Relaxed structures from a DFT study of Ge on Si's site next to Ti on Si's site in Si3N4 (P63/m)

They can include metastable forms, forms that only their symmetry keeps from distorting, and reference structures, such as a clean host or a free molecule. Many lattices were held, and may come from another functional. Learned potentials proposed many of the starting structures, and made any amorphous part.

A supercell with the defect (1 Ge, 96 N, 70 Si and 1 Ti atoms), relaxed in r2SCAN:
168
Lattice="0 -13.173 0 11.4082 -6.5865 0 -3.8027 6.5865 11.6245" pbc="T T T"
N 1.311 -11.142 0.558
Si 11.152 -17.054 0.683
N 8.629 -15.357 0.723
Si 5.436 -14.695 0.722
Si 10.013 -14.314 0.721
N 5.214 -12.972 0.723
N 9.002 -11.19 0.711
Si 7.418 -10.495 0.717
N -0.017 -8.761 0.723
N 7.619 -8.78 0.727
N 4.825 -8.714 0.722
Si 1.584 -8.116 0.724
Si 9.212 -8.106 0.724
Si 6.248 -7.731 0.73
N 1.42 -6.389 0.734
N 9.033 -6.38 0.722
N 5.188 -4.651 0.742
Si 3.613 -3.944 0.734
N 3.886 -2.251 0.718
N 0.971 -2.221 0.72
Ge 2.443 -1.146 0.709
N 10.411 -17.583 2.179
Si 7.827 -15.853 2.18
N 6.253 -15.137 2.184
N 9.976 -13.369 2.17
Si 5.244 -12.021 2.177
Si 9.819 -11.647 2.17
Ti 2.17 -11.528 2.193
N 6.653 -11.02 2.172
N 3.945 -10.919 2.179
Si 4.052 -9.219 2.182
N 2.411 -8.617 2.181
N 10.037 -8.556 2.187
N 6.227 -6.793 2.19
Si 1.388 -5.436 2.183
Si 9.004 -5.435 2.18
Si 6.03 -5.074 2.191
N 0.005 -4.402 2.187
N 2.789 -4.415 2.185
N 7.621 -4.394 2.182
Si 0.207 -2.687 2.191
N 2.398 -13.383 2.265
N 8.63 -15.355 3.632
Si 5.402 -14.692 3.632
Si 10.012 -14.311 3.621
N 5.231 -12.968 3.63
N 8.999 -11.189 3.626
Si 7.415 -10.496 3.629
N -0.019 -8.757 3.628
N 7.616 -8.78 3.64
N 4.823 -8.721 3.647
Si 1.584 -8.117 3.639
Si 9.207 -8.103 3.639
Si 6.243 -7.733 3.645
N 1.423 -6.39 3.631
N 9.026 -6.378 3.639
N 5.18 -4.622 3.633
Si 3.598 -3.914 3.635
N 1.021 -2.188 3.646
N 3.812 -2.199 3.648
Si -0.262 -10.462 3.676
Si 2.423 -1.168 3.681
N 1.308 -11.123 3.811
Si 5.184 -12.015 5.079
N 3.8 -10.974 5.097
N 6.586 -10.992 5.07
Si 4.013 -9.254 5.089
N 2.427 -8.554 5.09
N -1.416 -6.785 5.072
N 6.21 -6.786 5.095
Si 1.39 -5.438 5.085
Si 8.968 -5.433 5.098
Si -1.583 -5.062 5.071
Si 6.007 -5.066 5.09
N 0.01 -4.396 5.089
N 2.788 -4.414 5.086
N 7.592 -4.391 5.084
Si 0.214 -2.679 5.097
Si 7.815 -2.679 5.083
N -1.368 -1.969 5.093
N 6.233 -1.971 5.085
N 2.39 -0.202 5.122
N -1.069 2.202 5.12
Si 2.203 -11.646 5.158
N 8.622 -15.348 6.532
N 5.211 -12.968 6.531
N 8.978 -11.194 6.509
Si 7.391 -10.496 6.523
N -0.002 -8.782 6.534
N 4.821 -8.758 6.54
N 7.606 -8.781 6.539
Si 1.591 -8.108 6.541
Si 9.198 -8.107 6.543
Si -1.384 -7.743 6.516
Si 6.226 -7.74 6.543
N 1.411 -6.384 6.539
N 9.01 -6.384 6.547
N 5.171 -4.617 6.54
Si 3.589 -3.911 6.541
N 1.022 -2.179 6.55
N 3.803 -2.195 6.546
Si 5.395 -1.519 6.535
N 1.361 -11.206 6.6
Si -0.221 -10.498 6.56
Si 2.422 -1.155 6.564
Si 5.179 -12.02 7.984
N 3.799 -10.979 8.001
N 6.576 -10.995 7.969
Si 4.013 -9.262 7.991
N 2.428 -8.556 7.992
N -1.412 -6.789 7.955
N 6.195 -6.789 7.992
Si 1.379 -5.432 7.99
Si -1.595 -5.064 7.95
Si 6.011 -5.066 7.988
N -0.001 -4.392 7.985
N 2.78 -4.411 7.992
N 7.602 -4.391 7.986
Si 0.211 -2.675 7.998
Si 7.816 -2.675 7.984
N -1.372 -1.968 7.994
N 6.231 -1.971 7.986
N 2.4 -0.205 8.012
Si -2.425 1.155 8
Si 2.208 1.518 8.03
N -1.028 2.18 8.012
Si 7.382 -10.49 9.418
N 0 -8.778 9.443
N 4.827 -8.765 9.438
N 7.603 -8.776 9.441
Si 1.596 -8.102 9.445
Si -1.383 -7.737 9.402
Si 6.222 -7.739 9.441
N 1.412 -6.378 9.444
N -2.438 -4.592 9.374
N 5.176 -4.616 9.438
Si 3.591 -3.916 9.443
N 1.02 -2.168 9.449
N 3.803 -2.202 9.444
Si -2.212 -1.521 9.444
Si 5.392 -1.524 9.437
N -2.394 0.202 9.449
N 5.21 0.2 9.435
N -2.782 4.407 9.435
Si 2.429 -1.159 9.454
N 1.369 1.969 9.473
Si -0.214 2.678 9.459
N -1.406 -6.739 10.8
Si -1.596 -5.024 10.815
Si 5.172 -12.023 10.886
N 3.797 -10.98 10.901
N 6.542 -10.972 10.861
Si 4.025 -9.268 10.89
N 2.452 -8.547 10.887
N 6.184 -6.79 10.891
Si 1.378 -5.426 10.896
Si 6.018 -5.067 10.885
N 0.005 -4.371 10.889
N 2.787 -4.41 10.9
N 7.609 -4.405 10.88
Si 0.215 -2.656 10.902
Si 7.806 -2.689 10.881
N -1.375 -1.966 10.897
N 6.228 -1.975 10.887
N 2.42 -0.205 10.9
Si -2.416 1.147 10.902
Si 2.214 1.512 10.911
N -1.016 2.168 10.91
